First-principles data

r²SCAN+rVV10 predicts that a-IGO (In:Ga = 71:29) (remark: a learned potential made the glass) has an ε∞ of 4.20 and an ε(0) of 14.5.

r²SCAN+rVV10 gives a-S-Ge (18 at.% Ge, balance S) (remark: a learned potential made the glass) an ε∞ of 4.46 and an ε(0) of 5.47.

r²SCAN+rVV10 predicts that glassy Al–La–Mg–O–N (25.8 at.% Al, 14.2 at.% La, 3 at.% Mg, 45 at.% O and 12 at.% N) (remark: a learned potential made the glass) has an ε∞ of 3.75 and an ε(0) of 15.6.

r²SCAN+rVV10 gives amorphous aluminum silicon hafnium oxide (Al0.49Si0.28Hf0.23O1.755) (remark: a learned potential made the glass) an ε∞ of 2.96 and an ε(0) of 9.09.

r²SCAN+rVV10 predicts that amorphous Si85B15 oxide (remark: a learned potential made the glass) has an ε∞ of 2.09 and an ε(0) of 3.58.

r²SCAN+rVV10 predicts that amorphous Al47Si35Ti11Ba7 oxide (remark: a learned potential made the glass) has an ε∞ of 2.74 and an ε(0) of 7.74.

r²SCAN+rVV10 predicts that a-Al21.9Si18O42.7N17.4 (remark: a learned potential made the glass) has an ε∞ of 3.04 and an ε(0) of 7.28.

r²SCAN+rVV10 gives a-Al18.6Ba15B10.6O49.6N6.1 (remark: a learned potential made the glass) an ε∞ of 2.98 and an ε(0) of 10.4.

r²SCAN+rVV10 predicts that amorphous Si69Al31 oxynitride with 40% N (remark: a learned potential made the glass) has an ε∞ of 3.12 and an ε(0) of 7.14.

r²SCAN+rVV10 gives amorphous hafnium tungsten lanthanum oxide (Hf0.57W0.38La0.05O2.355) (remark: a learned potential made the glass) an ε∞ of 3.99 and an ε(0) of 14.9.

r²SCAN+rVV10 predicts that a-(Hf0.47Zr0.4Ti0.13)O2 (remark: a learned potential made the glass) has an ε∞ of 4.86 and an ε(0) of 25.8.

r²SCAN+rVV10 gives amorphous Al61Si25B14 oxide (remark: a learned potential made the glass) an ε∞ of 2.53 and an ε(0) of 6.46.

r²SCAN+rVV10 gives amorphous tantalum lanthanum oxide (Ta0.63La0.37O2.13) (remark: a learned potential made the glass) an ε∞ of 4.22 and an ε(0) of 21.0.

r²SCAN+rVV10 predicts that amorphous Ta78Hf17Si5 oxide (remark: a learned potential made the glass) has an ε∞ of 4.30 and an ε(0) of 19.1.

r²SCAN+rVV10 predicts that a-Ge-S-Te (35 at.% S and 30 at.% Te, balance Ge) (remark: a learned potential made the glass) has an ε∞ of 9.24 and an ε(0) of 15.5.

r²SCAN+rVV10 predicts that a-IZO (In:Zn = 54:46) (remark: a learned potential made the glass) has an ε∞ of 4.57 and an ε(0) of 14.9.

r²SCAN+rVV10 predicts that amorphous silicon boron oxide (Si0.74B0.26O1.87) (remark: a learned potential made the glass; the cells have voids) has an ε∞ of 2.17 and an ε(0) of 3.80.

r²SCAN+rVV10 predicts that amorphous Zr58Bi19Ti16Hf7 oxide (remark: a learned potential made the glass) has an ε∞ of 4.96 and an ε(0) of 25.9.

r²SCAN+rVV10 gives amorphous Al56Hf44 oxide (remark: a learned potential made the glass) an ε∞ of 3.58 and an ε(0) of 14.3.

r²SCAN+rVV10 gives amorphous aluminum zinc sodium silicon oxide (Al0.57Zn0.19Na0.14Si0.1O1.315) (remark: a learned potential made the glass) an ε∞ of 2.77 and an ε(0) of 8.30.

r²SCAN+rVV10 gives amorphous Al54Hf32Ta14 oxide (remark: a learned potential made the glass) an ε∞ of 3.61 and an ε(0) of 14.0.

r²SCAN+rVV10 predicts that amorphous Si40N35H25 at 2.564 g/cm³ (remark: a learned potential made the glass) has an ε∞ of 5.03 and an ε(0) of 8.56.

r²SCAN+rVV10 gives amorphous Si70Al13Zr9Y8 oxynitride with 38% N (remark: a learned potential made the glass) an ε∞ of 3.37 and an ε(0) of 9.34.

r²SCAN+rVV10 predicts that a-Ti-Pb-W-O (cation ratio Ti:Pb:W = 84:8:8) (remark: a learned potential made the glass) has an ε∞ of 5.55 and an ε(0) of 31.2.